Simulation summary

- CrMn2Ni (space group P4/mmm): PET-OMat-S (machine-learned potential) B0 71 GPa
- Na2TeO4 (space group I-42m): GGA-PBEsol B0 23 GPa
- NiCuGaAl (space group F-43m): GGA-PBEsol B0 154 GPa
- TiCrSi3C5 (space group P3m1): HSE B0 206 GPa
- TiMo2CN2 (space group Cm): SevenNet-l3i5 (machine-learned potential) B0 261 GPa
- Cu5NiCo2 (space group I4/mmm): GGA-PBEsol B0 186 GPa
- CoCu7 (space group Fm-3m): PET-OMat-S (machine-learned potential) (remark: not the ground state) B0 147 GPa
- Al4TeSeS2 (space group R3m): rVV10 B0 32 GPa
- MgCuZn (space group I4mm): PET-OMAD-S (machine-learned potential) B0 74 GPa [lab value: MgCuZn (phase not stated): bulk modulus 58 GPa]
- Li2PdGa (space group F-43m): GGA-PBEsol B0 77 GPa
- ordered Mg0.5Hg0.5Te (space group Pmn21): BLYP B0 28 GPa
- AuPO4 (space group C2/c): GGA-PBEsol B0 30 GPa